| Compound | Symmetry | Functional | Bulk modulus K [GPa] |
|---|---|---|---|
| LiMg4GaF12 | I41md | r²SCAN | 94 |
| Lu₄Ge₃ | I4̄3d | r²SCAN | 80 |
| Cu₂Cd₂Zn₅GeS₁₀ | Pmm2 | r2SCAN+rVV10 | 76 |
| CaYSbTe | P4/mmm | r²SCAN | 52 |
| Co₃Ga₂Ge | Pmma | r²SCAN | 178 |
| NiZn₂₀Si₁₉P₄₀ | P1 | r²SCAN | 92 |
| Ca₅B₃N₆ | Im3̄m | r2SCAN+rVV10 | 98 |
| CsZr₁₂Si₁₂Te₇Se₅I | Amm2 | r2SCAN+rVV10 | 51 |
| KCu₇W₈O₃₂ | C2 | r2SCAN+U | 135 |
| NaLa3GeSe3 | I4132 | r²SCAN | 50 |
| AgTeO3 | R-3 | r²SCAN | 158 |
| Y₂Be₂SiO₇ | P2₁ | r²SCAN | 166 |
| BaRuGa₃ | Pm3̄m | r²SCAN | 82 |
| MoFeSn | F4̄3m | r²SCAN | 188 |
| CsLaIr₄Si₄ | P4/nmm | r²SCAN | 73 |
| HfFeAs | Pnma | r²SCAN | 146 |